Computed values

MACE-MPA-0 (machine-learned potential) predicts that tetragonal Co4Cu3 in I4/mmm (fixed Co4Pt3 cell) has a modulus of rigidity (Hill average) of 44.80 GPa, a polycrystalline Young's modulus (Hill) of 112.0 GPa, a second-order elastic constant C11 of 128.8 GPa, a second-order elastic constant C12 of 27.85 GPa, a second-order elastic constant C13 of 62.72 GPa and a second-order elastic constant C33 of 109.1 GPa.
EAM (force field) gives tetragonal Co3Cu5 in P4/mmm a modulus of rigidity (Hill average) of 57.87 GPa, a polycrystalline Young's modulus (Hill) of 151.5 GPa, a second-order elastic constant C11 of 241.4 GPa, a second-order elastic constant C12 of 53.41 GPa, a second-order elastic constant C13 of 109.4 GPa and a second-order elastic constant C33 of 165.8 GPa.
vdW-DF-C09 gives Rb2SeCl6 in Fm-3m a modulus of rigidity (Hill average) of 11.61 GPa, a polycrystalline Young's modulus (Hill) of 29.30 GPa, a second-order elastic constant C11 of 31.35 GPa, a second-order elastic constant C12 of 15.11 GPa and a second-order elastic constant C44 of 14.75 GPa.
SevenNet-0 (machine-learned potential) predicts that Pt3Ag2Cu2 in I4mm has a modulus of rigidity (Hill average) of 46.33 GPa, a polycrystalline Young's modulus (Hill) of 126.5 GPa, a second-order elastic constant C11 of 247.4 GPa, a second-order elastic constant C12 of 103.8 GPa, a second-order elastic constant C13 of 140.2 GPa and a second-order elastic constant C33 of 164.6 GPa.
PET-OMAD-S (machine-learned potential) gives monoclinic MgZrGa6 in C2/m (C2/m-type ordering) a modulus of rigidity (Hill average) of 27.96 GPa, a polycrystalline Young's modulus (Hill) of 75.00 GPa, a maximum phonon frequency at Γ (simulation cell) of 254.1 1/cm, a ΔE vs. P4/mmm order of -3.106 meV/atom, a Voigt-Reuss-Hill Poisson ratio ν_VRH of 0.341 and a polycrystalline longitudinal elastic wave velocity vl of 4.204 km s⁻¹.
SevenNet-0 (machine-learned potential) gives tetragonal Ta4V2FeCo in P4/mmm a modulus of rigidity (Hill average) of 49.43 GPa, a polycrystalline Young's modulus (Hill) of 138.8 GPa, a second-order elastic constant C11 of 319.7 GPa, a second-order elastic constant C12 of 199.4 GPa, a second-order elastic constant C13 of 203.8 GPa and a second-order elastic constant C33 of 311.1 GPa.
MEAM (force field) predicts that trigonal Fe7Ni2 in P-3m1 has a modulus of rigidity (Hill average) of 67.79 GPa, a polycrystalline Young's modulus (Hill) of 179.9 GPa, a second-order elastic constant C11 of 297.4 GPa, a second-order elastic constant C12 of 124.2 GPa, a second-order elastic constant C13 of 96.49 GPa and a second-order elastic constant C33 of 328.1 GPa.
MACE-MPA-0 (machine-learned potential) gives hexagonal Sc3Ir2Mg3 in P-62m a modulus of rigidity (Hill average) of 28.52 GPa, a polycrystalline Young's modulus (Hill) of 76.74 GPa, a second-order elastic constant C11 of 131.4 GPa, a second-order elastic constant C12 of 66.99 GPa, a second-order elastic constant C13 of 66.16 GPa and a second-order elastic constant C33 of 94.09 GPa.
GGA-PBEsol predicts that orthorhombic Mg2Zn3S2Se3 in Imm2 has a modulus of rigidity (Hill average) of 22.79 GPa, a polycrystalline Young's modulus (Hill) of 60.88 GPa, a Voigt-Reuss-Hill Poisson ratio ν_VRH of 0.336, a polycrystalline longitudinal elastic wave velocity vl of 4.774 km s⁻¹ and an aggregate shear-wave velocity VS of 2.374 km s⁻¹.
MACE-MPA-0 (machine-learned potential) predicts that Mn4Ni5 in I4/mmm (remark: not the ground state) has a modulus of rigidity (Hill average) of 83.77 GPa, a polycrystalline Young's modulus (Hill) of 198.5 GPa, a second-order elastic constant C11 of 234.1 GPa, a second-order elastic constant C12 of 17.31 GPa, a second-order elastic constant C13 of 71.56 GPa and a second-order elastic constant C33 of 157.1 GPa.
r²SCAN gives Na2CdSnCl6 in R3 a modulus of rigidity (Hill average) of 9.90 GPa, a polycrystalline Young's modulus (Hill) of 26.74 GPa, a second-order elastic constant C11 of 41.84 GPa, a second-order elastic constant C12 of 23.46 GPa and a second-order elastic constant C13 of 24.44 GPa.
r²SCAN predicts that tetragonal BaMoO4 in I41/a (at 16 GPa) has a modulus of rigidity (Hill average) of 20.32 GPa, a polycrystalline Young's modulus (Hill) of 57.86 GPa, a second-order elastic constant C11 of 170.7 GPa, a second-order elastic constant C12 of 150.4 GPa and a second-order elastic constant C13 of 101.1 GPa.
PET-OMat-S (machine-learned potential) predicts that CrCu4 in P-1 (remark: not the ground state) has a modulus of rigidity (Hill average) of 51.98 GPa, a polycrystalline Young's modulus (Hill) of 136.3 GPa, a maximum phonon frequency at Γ (simulation cell) of 259.5 1/cm, a Voigt-Reuss-Hill Poisson ratio ν_VRH of 0.311, a polycrystalline longitudinal elastic wave velocity vl of 4.790 km s⁻¹ and an aggregate shear-wave velocity VS of 2.507 km s⁻¹.
SevenNet-0 (machine-learned potential) predicts that ReB3 in R-3m (remark: doubtful: it relaxed to a cell whose proportions differ from the given one's by over 8%) has a modulus of rigidity (Hill average) of 99.75 GPa, a polycrystalline Young's modulus (Hill) of 278.7 GPa, a second-order elastic constant C11 of 493.0 GPa, a second-order elastic constant C12 of 359.1 GPa, a second-order elastic constant C13 of 424.6 GPa and a second-order elastic constant C33 of 891.9 GPa.
MACE-MPA-0 (machine-learned potential) gives hexagonal V2Mn3Au in P63/mmc (fixed Nb2Mn3Au cell) a modulus of rigidity (Hill average) of 29.77 GPa, a polycrystalline Young's modulus (Hill) of 77.24 GPa, a second-order elastic constant C11 of 99.90 GPa, a second-order elastic constant C12 of 41.36 GPa, a second-order elastic constant C13 of 38.19 GPa and a second-order elastic constant C33 of 142.3 GPa.
PET-OMat-S (machine-learned potential) gives orthorhombic ScAgTiSe4 in Imma a modulus of rigidity (Hill average) of 17.41 GPa, a polycrystalline Young's modulus (Hill) of 47.58 GPa, a Voigt-Reuss-Hill Poisson ratio ν_VRH of 0.366, a polycrystalline longitudinal elastic wave velocity vl of 4.036 km s⁻¹, an aggregate shear-wave velocity VS of 1.855 km s⁻¹ and an elastic Debye temperature θD of 215.1 K.
LDA predicts that cubic NbIrSi in F-43m (fixed NbIrGe cell) has a modulus of rigidity (Hill average) of 86.50 GPa, a polycrystalline Young's modulus (Hill) of 226.5 GPa, a second-order elastic constant C11 of 285.0 GPa, a second-order elastic constant C12 of 154.3 GPa and a second-order elastic constant C44 of 104.4 GPa.
MACE-MPA-0 (machine-learned potential) predicts that orthorhombic Fe5Co6In in Immm has a modulus of rigidity (Hill average) of 94.09 GPa, a polycrystalline Young's modulus (Hill) of 242.9 GPa, a Voigt-Reuss-Hill Poisson ratio ν_VRH of 0.291, a polycrystalline longitudinal elastic wave velocity vl of 6.143 km s⁻¹, an aggregate shear-wave velocity VS of 3.337 km s⁻¹ and an elastic Debye temperature θD of 480.9 K.
r²SCAN predicts that tetragonal Hf2VPt in P4/mmm (remark: doubtful: differences from other cells or methods may come from unequal k-meshes, smearings or other settings) has a modulus of rigidity (Hill average) of 57.74 GPa, a polycrystalline Young's modulus (Hill) of 155.3 GPa, a second-order elastic constant C11 of 216.5 GPa, a second-order elastic constant C12 of 163.2 GPa, a second-order elastic constant C13 of 124.5 GPa and a second-order elastic constant C33 of 242.5 GPa.
Stillinger-Weber (force field) gives rhombohedral HgZn3S2Se2 in R3m a modulus of rigidity (Hill average) of 26.68 GPa, a polycrystalline Young's modulus (Hill) of 71.46 GPa, a second-order elastic constant C11 of 105.5 GPa, a second-order elastic constant C12 of 54.61 GPa, a second-order elastic constant C13 of 55.79 GPa and a second-order elastic constant C33 of 126.0 GPa.
PET-MAD-S 1.6 (machine-learned potential) gives rhombohedral ScIn3S6 in R32 (R32 atomic arrangement with 50% mixed pairs) a modulus of rigidity (Hill average) of 27.23 GPa, a polycrystalline Young's modulus (Hill) of 73.43 GPa, a maximum phonon frequency at Γ (simulation cell) of 342.6 1/cm, a ΔE vs. R3 order of -0.606 meV/atom, a Voigt-Reuss-Hill Poisson ratio ν_VRH of 0.348 and a polycrystalline longitudinal elastic wave velocity vl of 5.170 km s⁻¹.
SevenNet-l3i5 (machine-learned potential) predicts that Al3Ga2N5 in I-4m2 has a modulus of rigidity (Hill average) of 103.8 GPa, a polycrystalline Young's modulus (Hill) of 262.9 GPa, a second-order elastic constant C11 of 360.5 GPa, a second-order elastic constant C12 of 51.17 GPa, a second-order elastic constant C13 of 151.7 GPa and a second-order elastic constant C33 of 261.8 GPa.
PET-OMat-S (machine-learned potential) predicts that cubic KVBr6 in F-43m has a modulus of rigidity (Hill average) of 2.03 GPa, a polycrystalline Young's modulus (Hill) of 5.54 GPa, a second-order elastic constant C11 of 8.43 GPa, a second-order elastic constant C12 of 5.86 GPa, a second-order elastic constant C44 of 2.77 GPa and a Voigt-Reuss-Hill Poisson ratio ν_VRH of 0.363.
MACE-MPA-0 (machine-learned potential) predicts that monoclinic In3Al5PAs7 in Pm has a modulus of rigidity (Hill average) of 28.05 GPa, a polycrystalline Young's modulus (Hill) of 74.12 GPa, a Voigt-Reuss-Hill Poisson ratio ν_VRH of 0.321, a Vickers hardness predicted by an empirical model of 4.236 GPa, a polycrystalline longitudinal elastic wave velocity vl of 4.992 km s⁻¹ and an aggregate shear-wave velocity VS of 2.562 km s⁻¹.